Q: What does r²SCAN give for C on Si's site near the interface of SiO2 on 4H-SiC(11-20) (2.3 Å into the 4H-SiC from interface 1, at a site bonded to 4 C) (remark: one site in one model; one charge is only metastable; the same calculation in HSE06 missed its lab check)?
A: The transition level above valence band of 4H-SiC (+1/0) is -0.51 eV.